{"formula": "Ag3AlTe3", "sg": "P21", "xc": "r2SCAN+rVV10", "energy of formation [eV per atom]": -0.2}
{"formula": "AgAl4", "sg": "R-3m", "xc": "r²SCAN", "energy of formation [eV per atom]": 0.0}